First-principles data

crystal, space group, case, functional, remark, result, measured
polar Pca2₁ ZrO2 containing Cd on 6.25% of cation sites together with compensating O-site vacancies on 3.12% of O sites, -, "relaxed lattice parameters and positions (zero stress), one Zr30Cd2O62 SQS, no configurational averaging", DFT-PBEsol, not checked against measurements, lattice constant a 5.257 Å; lattice constant b 5.049 Å; lattice constant c 5.110 Å, -
Ni2BaP4, #139, -, DFT-r2SCAN, -, lattice constant a 6.532 Å; lattice constant c 5.755 Å, -
"La–Si co-doped polar o-phase Hf0.5Zr0.5O2 (Pca2_1) with La on 6.25% and Si on 3.12% of cation sites, compensated by vacancies on 1.56% of O sites", -, "relaxed lattice parameters and positions (zero stress), one Zr15Hf14La2SiO63 SQS, no configurational averaging", DFT-r2SCAN, not checked against measurements, lattice constant a 5.290 Å; lattice constant b 5.087 Å; lattice constant c 5.146 Å, -
rock salt AlN with Sc on 16.7% of the cation sites, -, "stress-free, one quasi-random Al40Sc8N48 cell", DFT-r2SCAN, -, lattice constant a 4.132 Å, -
D022 Al3Ti, I4/mmm, D022 structure, RPBE, -, lattice constant a 3.8746 Å; lattice constant c 8.6757 Å, a = 3.849 Å (tetragonal)
perovskite SrTiO3 with 4 Ti replaced by Zr in a supercell of 8 formula units, -, "one SQS supercell, zero stress, Cc symmetry, a_pc ≤ b_pc ≤ c_pc", DFT (LDA), not checked against measurements, lattice constant a 3.939 Å; lattice constant b 3.972 Å; lattice constant c 3.972 Å; volume per formula unit 62.16 Å³; mean bond angle at the anions that join octahedra 161.6 degrees; largest deviation of a cell angle from 90° 0.2 degrees, -
zinc blende GaN doped with 50% In on the cation sites, -, "relaxed lattice parameters and positions (zero stress), one Ga24In24N48 SQS, no configurational averaging", r2SCAN+rVV10, not checked against measurements, lattice constant a 4.733 Å, -
"Sc-substituted GaN in the layered hexagonal phase, kept flat, with Sc at 25% cation-site occupancy", -, "relaxed lattice parameters and positions (zero stress), one Ga36Sc12N48 SQS, no configurational averaging", DFT-PBEsol, -, lattice constant a 3.417 Å; lattice constant c 4.572 Å, -
polar Pca2₁ ZrO2 containing B on 6.25% of cation sites together with compensating O-site vacancies on 1.56% of O sites, -, "relaxed lattice parameters and positions (zero stress), one Zr30B2O63 SQS, no configurational averaging", DFT-HSE06, not checked against measurements, lattice constant a 5.263 Å; lattice constant b 5.045 Å; lattice constant c 5.089 Å, -
IrZr, #63, -, RPBE, -, lattice constant a 3.4452 Å; lattice constant b 19.8764 Å; lattice constant c 4.3951 Å, -
Al-doped wurtzite Zn0.67Mg0.33O with Al on 4.17% of cation sites and charge-compensating vacancies on 2.08% of cation sites, -, "relaxed lattice parameters and positions (zero stress), one Zn29Mg16Al2O48 SQS, no configurational averaging", DFT-HSE06, not checked against measurements, lattice constant a 3.249 Å; lattice constant c 5.172 Å, -
Ni2LiSi, #225, -, DFT-r2SCAN, -, lattice constant a 5.4864 Å, -
layered hexagonal (held flat) Al0.67Sc0.33N with Ga on 16.7% of the cation sites, -, "clamped to the wurtzite phase's (0001) plane at +3% biaxial strain, one quasi-random Al24Sc16Ga8N48 cell", DFT-r2SCAN, not checked against measurements, lattice constant a 3.371 Å; lattice constant c 4.442 Å, -
zinc blende ZnO doped with 33.3% Cd on the cation sites, -, "relaxed lattice parameters and positions (zero stress), one Zn32Cd16O48 SQS, no configurational averaging", DFT (LDA), not checked against measurements, lattice constant a 4.648 Å, -
wurtzite Zn0.67Mg0.33O with Zr on 2.08% of the cation sites and compensating vacancies on 2.08% of the cation sites, -, "stress-free, one quasi-random Zn30Mg16ZrO48 cell", DFT-r2SCAN, not checked against measurements, lattice constant a 3.272 Å; lattice constant c 5.110 Å, -
"magnesium- and silicon-codoped wurtzite GaN, with 12.5% and 12.5% of cation sites occupied, respectively", -, "relaxed lattice parameters and positions (zero stress), one Ga36Mg6Si6N48 SQS, no configurational averaging", DFT-HSE06, not checked against measurements, lattice constant a 3.174 Å; lattice constant c 5.144 Å, -